Computed values

Task: estimate the PET-MAD-S 1.6 (machine-learned potential) result for Ti$_{2}$NbAu (P4/mmm) (remark: without LO-TO splitting).
Answer: maximum zone-center phonon frequency (no LO-TO splitting) 265 cm⁻¹

Q: What does PET-OMAD-S (machine-learned potential) give for NbTi$_{2}$Ru$_{3}$ (P4/mmm) (remark: without LO-TO splitting)?
A: The maximum zone-center phonon frequency (no LO-TO splitting) is 338 cm⁻¹.